{"formula": "VAu5As", "sg": "P4/mmm", "xc": "DFT-LDA", "remark": "not the ground state", "C13 [GPa]": 130.2, "C33 [GPa]": 170.7, "C44 [GPa]": 41.33, "maximum spin magnetic moment on a single atom [Bohr magnetons]": 2.122, "magnetocrystalline anisotropy energy (MAE, easy axis positive) [meV per atom]": 0.348, "magnetocrystalline anisotropy energy density (positive for an easy axis) [MJ/m³]": 3.196}
{"formula": "C2N2S2Se", "sg": "Pnma", "case": "+3.6% biaxial strain in the (001) plane, other dimensions held", "xc": "HSE06+D3(BJ)", "calculated band gap [eV]": 3.31}
{"formula": "NiFe2Se4", "sg": "C2/m, No. 12", "case": "-1.5% biaxial strain in the (001) plane", "xc": "DFT (PBEsol)", "average volume per atom [A^3/atom]": 15.2}
{"formula": "Al5P2As2Sb", "sg": "C2, No. 5", "xc": "DFT (r2SCAN)", "average nearest-neighbor distance at the 4-coordinate Al site [Å]": 2.467}
{"formula": "InNiGaF6", "sg": "P312, No. 149", "xc": "HISS", "harmonic mean of the directional hole effective masses [mₑ]": 1.626, "VRH shear modulus G [GPa]": 14.86, "E_VRH [GPa]": 39.70, "maximum spin magnetic moment on a single atom [Bohr magnetons]": 1.816, "VRH Poisson's ratio": 0.336, "isotropic aggregate VP [km s⁻¹]": 3.830}
{"formula": "magnesium aluminum oxide (MgAl2O4)", "sg": "R3m, No. 160", "case": "-2.4% uniaxial strain along [11-20]", "xc": "DFT (r2SCAN)", "calculated band gap [eV]": 5.62}
{"formula": "SbGa3N4", "sg": "Cm", "xc": "hybrid DFT (HSE06)", "calculated Eg (direct) [eV]": 2.589}
{"formula": "RaCrS2", "sg": "P4/nmm", "case": "+1.5% biaxial strain in the (001) plane", "xc": "HISS", "magnetization M [μB per atom]": 1.00}
{"formula": "Nb3WSi2C6", "sg": "P3m1", "case": "+1.5% shear strain between [11-20] and [0001]", "xc": "DFT (PBEsol)", "remark": "doubtful: the average over energy may be far from the value at the Fermi level itself, and can even change the other way", "average DOS within approximately ±0.4 eV of the Fermi level [states/eV per atom]": 0.445}
{"formula": "Rh8Au", "sg": "I4/mmm, No. 139", "xc": "GFN1-xTB (tight binding)", "lowest zone-center optical phonon frequency (negative if imaginary) [cm^-1]": 90.04}
{"formula": "DyIrAl2", "sg": "Cmcm, No. 63", "case": "on the lattice of DyNiAl2", "xc": "DFT (PBEsol)", "mean nearest-neighbor separation [Å]": 2.587, "average nearest-neighbor distance at the 9-coordinate Ir site [Å]": 2.649}
{"formula": "SrCa5Ir2O12", "sg": "P1, No. 1", "xc": "DFT (PBEsol)", "E_f [eV/atom]": -2.21}
{"formula": "Ti2WAl2", "sg": "C2/m, No. 12", "case": "+2.4% biaxial strain in the (001) plane", "xc": "optB88-vdW", "calculated band gap [eV]": 0.00}
{"formula": "In2CS", "sg": "I-42d, No. 122", "case": "+4.5% uniaxial strain along [110]", "xc": "hybrid DFT (HSE06)", "average volume per atom [A^3/atom]": 20.9}
{"formula": "NdRh6Ge4", "sg": "P-6m2", "case": "at 12 GPa", "xc": "LDA (VWN)", "average DOS within approximately ±0.4 eV of the Fermi level [states/eV per atom]": 1.908}
{"formula": "Zn2Pb4I11Br", "sg": "Pm, No. 6", "xc": "vdW-DF-C09", "harmonic mean of the directional hole effective masses [mₑ]": 1.473}